Simulation summary

With PBE, we obtain for a neutral Al antisite on the Mo site (site 2 of 3) in TiMo3Al2C2 (No. 156) (32-atom cell, from the pure elements) (remark: doubtful: it includes the strain energy of another functional's geometry) a formation energy E_f of 0.99 eV. With PBE, we obtain for the (11-20) surface of PtAu (P-6m2) (12.5 Å film) a mean density of states in a window of roughly ±0.2 eV centred on E_F of 0.602 states/eV per atom. With HSE06@PBE, we obtain for the (111) surface plane of vacancy-ordered double perovskite Cs2ZrI6 (20.0 Å film) a calculated energy gap of 3.09 eV. Calculations on Al substituting for Si in TiRuSi (No. 62) (25% Al) with r²SCAN (remark: doubtful: the average over energy may be far from the value at the Fermi level itself, and can even change the other way) yield a mean density of states in a window of roughly ±0.4 eV centred on E_F of 0.453 states/eV per atom. With PBE, we obtain for PtPdSi2 (No. 26) (remark: doubtful: it includes the strain energy of another functional's geometry) a formation energy from the elements of -0.55 eV/atom. Calculations on a neutral missing Cd atom (site 1 of 4) in Cd4S3Se (No. 156) (32-atom cell, from the pure elements) with PBEsol (remark: doubtful: it includes the strain energy of another functional's geometry) yield a formation energy E_f of 3.94 eV. Calculations on a two-dimensional structure of NbSSe (No. 186) (1 layer) with LDA (remark: doubtful: it includes the strain energy of another functional's geometry) yield a formation energy from the elements of -1.01 eV/atom. With SCAN, we obtain for the (111) surface plane of vacancy-ordered double perovskite Rb2PdCl6 (5.7 Å film) an ionisation energy of 7.07 eV. With PBEsol, we obtain for a neutral missing Ge atom (site 2 of 7) in PbGe7 (No. 156) (32-atom cell, Pb-rich) a formation energy E_f of 1.95 eV. Calculations on the (10-10) surface of Ti2InN3 (P-3m1) (5.3 Å film) with PBEsol yield an ionisation energy of 5.54 eV. With WC, we obtain for RhCoAl2 (No. 123) (remark: doubtful: it includes the strain energy of another functional's geometry) a formation energy from the elements of -0.83 eV/atom. With rev-vdW-DF2, we obtain for a two-dimensional structure of Janus PtSSe (4 layers) an energy of cleavage of 0.56 J m-2. With vdW-DF2, we obtain for a thin film exposing the (10-10) face of AuZnGa (about 12 Å thick (on the ordered crystal's own axes), with Hg for the outermost Au) a workfunction of 4.14 eV. Calculations on Bi substituting for Sn in MgCu4Sn (No. 216) (1 in 4) with LDA yield a mean density of states in a window of roughly ±0.4 eV centred on E_F of 0.212 states/eV per atom. With LDA, we obtain for a neutral Cd-on-Sc antisite in ScCdAlO4 (R3m) (28-atom cell) a total spin magnetic moment of the cell of 0.956 Bohr magnetons and a maximum site-projected spin moment of 0.107 Bohr magnetons. With PBE, we obtain for the (11-20) surface of CsLaNF (R3m) (7.7 Å film) an electron affinity χ of 1.23 eV.